compound, symmetry, functional, result
CGe3Pb4, P3m1, r2SCAN+rVV10, density of states within about 0.2 eV of the Fermi energy 0.272 states/eV per atom
L21 AlCo2Mn, -, r2SCAN+SOC, density of states within about 0.2 eV of the Fermi energy 0.559 states/eV per atom; maximum site-projected spin moment 2.945 Bohr magnetons; highest atom-resolved orbital moment m_L in absolute value 0.012 Bohr magnetons